[PBEsol] In3AlGa2Se3Te3, freestanding sheet (remark: doubtful: the cell and its end members may not have kept one structure): energy of mixing from InGaSeTe and InAlSeTe as such sheets = -2.373 meV/atom
[HSE06] In3Al2GaSe3Te3, freestanding sheet (remark: doubtful: it includes the strain energy of another functional's geometry): energy of mixing from InGaSeTe and InAlSeTe as such sheets = -3.393 meV/atom
[PW91] ordered In0.5Al0.375Ga0.125Se0.5Te0.5, freestanding sheet (remark: doubtful: it includes the strain energy of another functional's geometry): energy of mixing from InGaSeTe and InAlSeTe as such sheets = -3.570 meV/atom